First-principles data

Crystal & Symmetry & Case & Theory & Energy relative to the unstrained cell [meV/atom] & Mean in-plane stress, positive in tension [GPa] \\
\hline
rhombohedral Al$_{3}$B$_{2}$As$_{5}$ & R3m & (10$\bar{1}$0) in-plane biaxial strain of +2.4% & PET-OMat-S (machine-learned potential) & 11.93 & 3.965 \\
monoclinic RbSiH$_{2}$ & C2 & (100)-plane biaxial strain: +2%, cell clamped out of plane & MS0 & 1.245 & 0.467 \\
cubic CuBC$_{4}$N$_{4}$ (copper(I) tetracyanoborate) & P$\bar{4}$3m & (111) in-plane biaxial strain of +2.4% & DFT (LDA) & 2.491 & 1.351 \\
orthorhombic SrCdCu$_{4}$O$_{6}$ & Pmm2 & (001) in-plane biaxial strain of +1.2% & MACE-MPA-0 (machine-learned potential) & 2.226 & 2.313 \\